* HfMoN2 (P-3m1): AM05 (remark: doubtful: it includes the strain energy of another functional's geometry) formation energy -1.0 eV/atom
* CaH2O2, atomically thin sheet: PBEsol electron affinity χ 1.1 eV
* Ga4N2PAs (I-42m), (110) biaxial strain, ε = +3%: r2SCAN perpendicular strain ε_⊥ along the (110) normal -1.462 %
* BiInAu10 (C2), (100) biaxial strain, ε = -1%: PBE N(E) within ~0.4 eV of E_F 0.290 states/eV per atom, strain energy E_s 1.749 meV per atom, mean in-plane stress σ_∥ (positive = tensile) -1.548 GPa